First-principles data

We ran LDA on layered hexagonal (held flat) Zn0.67Mg0.33O with La on 8.33% of the cation sites and compensating vacancies on 4.17% of the cation sites (stress-free, one quasi-random Zn26Mg16La4O48 cell) (remark: not checked against measurements) and found that its cell parameter a is 3.478 Å and its lattice constant c is 4.339 Å.
We ran PBEsol on Sc- and W-codoped o-Hf₀.₅Zr₀.₅O₂ (Pca2₁), Sc at 12.5% and W at 6.25% of the cation sublattice (fully relaxed at zero stress, one Hf₁₃Zr₁₃Sc₄W₂O₆₄ special quasirandom structure, uniform switching path that exchanges the polar and spacer layers) (remark: the same calculation in r2SCAN+rVV10 missed its lab check; another path to the same state is lower; real films switch at far lower fields) and found that its intrinsic Ec from the steepest slope of the path (forward) is 10.5 MV/cm and its intrinsic coercive field from the maximum slope of the switching path, backward is 12.2 MV/cm.
We ran HSE06 on charge-compensated Pr-doped tetragonal Hf₀.₅Zr₀.₅O₂ (P42/nmc) with Pr on 12.5% of cation sites and vacancies on 3.12% of O sites (stress-free, Hf₁₄Zr₁₄Pr₄O₆₂ SQS supercell, one configuration) (remark: not checked against measurements; 4f levels left out) and found that its calculated band-gap energy (counting any defect levels) is 5.6 eV.
When the band of the skeletal bend at Si bonded to B and three Si (mixed with the torsion of BH2 bonded to B; motion of the slab's own bonds; one mode per cell) at the reacting site after the step Si-H* + B2H6 → Si-B2H5* + H2 on dimerized Si(100) slab (2×1 reconstruction, one terminal H per dimer atom) (1.2 nm² surface cell) is calculated with r²SCAN+rVV10 (remark: the product may have lower forms), the share of the assigned vibration in the band is 27 %.
When an H atom (neighbours Ga at 1.62 Å (which has 3 O), Zn at 1.88 Å (3 O); nearest O at 2.55 and 2.72 Å) at an O vacancy holding one H (charge 0; as H on metal; the missing O was bonded to 2 Ga and 1 Zn; nearest metals Ga at 1.7 Å, Ga at 1.9 Å, Zn at 2.0 Å, Zn at 3.1 Å and Ga at 3.3 Å) in a-Ga-Zn-O (cation ratio Ga:Zn = 2:1) is calculated with HSE06 on r²SCAN geometries (remark: not checked against measurements; a learned potential made the glass; it may ionize in a larger cell; this form is never the stable one in HSE06), the Fermi contact term of the ¹H hyperfine interaction is 89 MHz, the ¹H hyperfine coupling tensor principal component (smallest in magnitude) is 84.0 MHz, the principal hyperfine parameter Aii of ¹H (second largest in magnitude) is 86.0 MHz and the largest-magnitude principal value of the ¹H hyperfine tensor is 96.0 MHz.
We ran r²SCAN+rVV10 on Bi/Rh(111) (single adatom, B step, triangular microfacet) (remark: this method missed its lab check on barriers; the slab's magnetism may be an artefact) and found that its hop barrier on the terrace at the top of the step is 0.200 eV, its activation energy for adatom hopping along the foot of the step is 0.561 eV, its Ea for step descent by hopping (initial state at the upper step edge) is 0.677 eV, its ESB for a descending hop (descent transition state relative to terrace transition state) is 0.611 eV, its activation energy for step descent via the exchange mechanism, starting at the upper edge is 0.550 eV and its Ehrlich–Schwoebel barrier for exchange (step-descent saddle energy minus terrace saddle energy) is 0.483 eV.
When a Ga atom (bonded to 4 O; 3.95 Å from the defect) at an O vacancy with one H 2.7 Å away (charge -1; as H on metal; the missing O was bonded to 1 In and 2 Zn; the metals nearest to the vacant site are Zn at 1.2 Å, Zn at 1.8 Å, In at 2.3 Å, Ga at 2.9 Å and Ga at 2.9 Å) in amorphous form of InGaZnO₄ is calculated with HSE06 on r²SCAN geometries (remark: such values missed their lab check; a learned potential made the glass; metals trap two of the electrons, and in HSE06 such forms are almost never as stable as charge +1), the ⁷¹Ga C_Q is 14.8 MHz.
We ran r²SCAN+rVV10 on the reaction O-SiHCl2* + OH → O-SiCl2(OH)* + H (ligand's substitution by a radical; following O-H* + SiHCl3 → O-SiHCl2* + HCl; the grafted Si is bonded to one O of the surface) on α-cristobalite SiO₂(101) with a single-silanol density of 4.9 nm⁻² (cell area 1.63 nm²) and found that its slab HOMO energy vs. vacuum before reaction is -8.08 eV, its energy of the slab's lowest unoccupied state relative to the vacuum level before reaction is -1.37 eV, its E_HOMO − E_vac of the slab after the reaction step with any gaseous product removed is -8.36 eV and its slab LUMO energy relative to vacuum after the reaction step (any gaseous product removed) is -1.69 eV.
When the reaction Ru(CH2CHCHCH2)(PhEt)* → Ru(PhEt)* + CH2CHCHCH2* on Ru(0001) precovered with 7.5 CO per nm² (1.59 nm² cell, PhEt: ethylbenzene) is calculated with r²SCAN+rVV10//rev-vdW-DF2 (remark: the same calculation in rev-vdW-DF2 missed its lab check on clean surfaces' barriers; an adsorbate's ring lies on the surface, and has nearly left its metal; an adsorbed state may be short-lived; a lower path may have been missed; only an estimate, as no saddle converged), the reaction barrier measured from the adsorbed reactant is 2.33 eV.
We ran LAK ΔSCF on r²SCAN geometries on an In atom (with a share of the trapped electrons; neighbours O at 2.11, 2.17, 2.20 and 2.20 Å; nearest metal Zn at 3.02 Å; 2.08 Å from the defect) at an O vacancy (charge 0; the missing O was bonded to 2 In and 2 Zn; nearest metals Zn at 1.7 Å, In at 2.1 Å, In at 2.1 Å, Zn at 2.7 Å and Zn at 3.3 Å) in a-In-Zn-O (cation ratio In:Zn = 1:2) (remark: not checked against measurements; a learned potential made the glass; it may ionize in a larger cell) and found that its In 3d core-level binding energy shift relative to the In average in the defect-free film is -0.34 eV.
We ran ωB97X-D3(BJ) on the gas-phase abstraction Rh(MeCp)(chd) + Cl → Rh(cyclo[C(CH2)CHCHCHCH])(chd) + HCl (chd: 1,3-cyclohexadiene) and found that its ΔS of reaction at 1 bar and 298 K is 23.8 J/(mol K) and its zero-point vibrational energy contribution to the heat of reaction is -18.5 kJ mol⁻¹.
We ran r²SCAN+rVV10 on a surface O atom (bonded to 3 Hf, and to O of the adsorbate; 0.7 Å below the adsorbate-free surface's top heavy atom) beside adsorbed atomic O on clean m-HfO₂(-111) (coverage 0.76 × 10¹⁴ cm⁻²) and found that its minimum bond distance r_min(O–Hf) is 2.23 Å, its max. O-Hf bond distance is 2.29 Å and its d(O_surf–O_ads) is 1.49 Å.
When an O atom (bonded to 3 In; 2.47 Å from the defect) at an O vacancy (charge +2; the missing O was bonded to 3 In and 1 Ga; nearest metals Ga at 2.3 Å, In at 2.6 Å, In at 2.6 Å, In at 2.6 Å and Zn at 2.7 Å) in amorphous multicomponent oxide with In, Ga and Zn cations in a mole ratio of 4:1:1 is calculated with r2SCAN (remark: not checked against measurements; a learned potential made the glass; without the cell's charged background, about 0.2 eV higher per unit of positive charge; with the core hole its sign may differ), the O 1s binding energy shift without final-state effects, relative to the O average in the defect-free film is 0.07 eV and the O 1s binding energy shift in the initial-state approximation, relative to the same atom without the defect is 0.42 eV.
We ran r2SCAN on an O atom (bonded to 1 In and 2 Ga; 3.57 Å from the defect) at interstitial H (charge +1; as a hydroxyl; nearest metals In at 2.3 Å, In at 2.6 Å, In at 2.7 Å, In at 2.7 Å and Ga at 3.0 Å) in a-In-Ga-O (cation ratio In:Ga = 2:1) (remark: not checked against measurements; a learned potential made the glass; without the cell's charged background, about 0.2 eV higher per unit of positive charge; with the core hole its sign may differ) and found that its O 1s binding energy shift without final-state effects, relative to the O average in the defect-free film is -0.06 eV and its O 1s binding energy shift in the initial-state approximation, relative to the same atom without the defect is 0.40 eV.
When the aqueous reaction of water with the TiO₂ model cluster Ti(OH)₃-OTi(OH)₃ that breaks the Ti–O bond (hydrolyzed in pure water, 6 more waters included explicitly) is calculated with PBE0-D3(BJ)/SMD//B3LYP-D4 (remark: this method missed its lab check; the metal has fewer neighbors than in many solids, so may react far more easily than its film; the metal may hold too few waters; ωB97M-V's barriers on metals are below measured ones; forms with a further bridge, which can be much lower, were left out), the ΔG‡(25 °C, largest rise from reactants or any earlier minimum) is 42.2 kJ mol⁻¹ and the base-10 logarithm of the per-bond Eyring rate (s⁻¹) in neat water at 25 °C is 5.4.
When wurtzite Al₀.₇₅Sc₀.₂₅N alloyed with Zn and Zr at 2.08% and 2.08% of the cation sites, respectively (zero stress, single Al₃₄Sc₁₂ZrZnN₄₈ SQS, homogeneous polarization switching via the nonpolar h-BN-like phase) is calculated with PBEsol (remark: the same calculation in r2SCAN+rVV10 missed its lab check; real films switch at far lower fields), the intrinsic Ec from the steepest slope of the path (forward) is 12.7 MV/cm and the intrinsic coercive field from the maximum slope of the switching path, backward is 11.9 MV/cm.